{"formula": "La₂IrCu₃", "sg": "R3̄m, rhombohedral", "xc": "r2SCAN", "net magnetic moment μ [μB/atom]": 0.0}